First-principles data

formula; symmetry; functional; result
Zr2Rh2Au; P4/mbm; r²SCAN; DOS(EF) (with SOC) 0.62 per eV per atom
Y₃Ag₃ZrSe₈; R-3m; HSE; "theoretical min. direct gap 1.98 eV; theoretical band gap with SOC 1.80 eV"